According to r²SCAN, the neutral Se vacancy (V(Se)) (site 1 of 3) in Ag₂MnSbSe₄ in Pmn2₁ (32 atoms per supercell) has a mean outward relaxation of the nearest neighbours around the defect of 0.648 Å and a maximum host-atom displacement of 1.581 Å. At the r²SCAN level, a (110)-oriented Mn₂GaGe surface in I4mm (7.7 Å thin film) shows a γ_surf of 1.11 J/m2. According to GGA-PBEsol, a neutral native Hf interstitial (Hfᵢ) in HfZrSn₂S₈ in C2/m (pure-element reservoirs, 24-atom supercell) (remark: doubtful: a label or description may not fit the structure that was computed) has a formation energy of -3.89 eV. At the r²SCAN+D3(BJ) level, ZnHgAs₄ in F222 shows a DOS within ~0.4 eV of E_F of 0.099 states/eV per atom. At the HISS+SOC level, a (001)-oriented CsAgTeS₃ surface in P2₁/c (8.2 Å thin film) shows an electron affinity χ of 2.54 eV. According to BEEF-vdW, cubic Laves phase PuPt₂ has a DOS within ~0.4 eV of E_F of 2.179 states/eV per atom, a near-E_F spin polarization of 77.14 % and a maximum site-projected spin moment of 5.277 μB. At the r²SCAN-L level, a 2D sheet of Hf₃TiS₅Se₃ shows a valence band maximum below the vacuum level of 5.86 eV. According to HSEsol, a (110)-oriented elpasolite Rb₂NaNiF₆ surface (5.9 Å thin film) (remark: doubtful: this k-mesh is coarse for a metal) has a valence band maximum below the vacuum level of 7.99 eV.